With PBE0-D3(BJ), we obtain for the gas-phase reaction CrO2Cl2 → CrO2Cl + Cl a bond dissociation enthalpy at 298 K of 284.1 kJ/mol and a reaction entropy at 298 K and 1 bar of 149 J/(mol K). Calculations on the gas-phase reaction GaCl2(NiPr2) → GaCl2 + NiPr2 with PBE0-D3(BJ) (remark: not checked against measurements) yield a bond dissociation enthalpy at 298 K of 292.1 kJ/mol and a reaction entropy at 298 K and 1 bar of 199 J/(mol K). With PBE0-D3(BJ), we obtain for the gas-phase reaction NbF5(SMe2) → NbF5 + Me2S (remark: not checked against measurements) a bond dissociation enthalpy at 298 K of 84.4 kJ/mol and a reaction entropy at 298 K and 1 bar of 155 J/(mol K). Calculations on the gas-phase reaction MoCl(OiPr)4 → MoCl(OiPr)3 + OiPr with PBE0-D3(BJ) (remark: not checked against measurements) yield a bond dissociation enthalpy at 298 K of 269.3 kJ/mol and a reaction entropy at 298 K and 1 bar of 199 J/(mol K). With r2SCAN-D4//PBE0-D3(BJ), we obtain for the gas-phase reaction Hf(OMe)4(NH3) → Hf(OMe)4 + NH3 (remark: not checked against measurements) a bond dissociation enthalpy at 298 K of 59.6 kJ/mol. Calculations on the gas-phase reaction SbCl3(NHMe2) → SbCl3 + HNMe2 with ωB97M-V//PBE0-D3(BJ) (remark: not checked against measurements) yield a bond dissociation enthalpy at 298 K of 58.0 kJ/mol, a Gibbs energy of reaction at 298 K and 1 bar of 11 kJ/mol, a Gibbs energy of reaction at 500 K and 1 bar of -23 kJ/mol and a Gibbs energy of reaction at 700 K and 1 bar of -56 kJ/mol. Calculations on the gas-phase reaction SF6 → SF5 + F with ωB97M-V//PBE0-D3(BJ) (remark: not checked against measurements) yield a bond dissociation enthalpy at 298 K of 427.4 kJ/mol, a Gibbs energy of reaction at 298 K and 1 bar of 375 kJ/mol, a Gibbs energy of reaction at 500 K and 1 bar of 339 kJ/mol and a Gibbs energy of reaction at 700 K and 1 bar of 303 kJ/mol. Calculations on the gas-phase reaction Cr(CO)5(NH3) → Cr(CO)5 + NH3 with ωB97M-V//PBE0-D3(BJ) (remark: this method missed its lab check) yield a bond dissociation enthalpy at 298 K of 112.0 kJ/mol, a Gibbs energy of reaction at 298 K and 1 bar of 68 kJ/mol, a Gibbs energy of reaction at 500 K and 1 bar of 37 kJ/mol and a Gibbs energy of reaction at 700 K and 1 bar of 7 kJ/mol.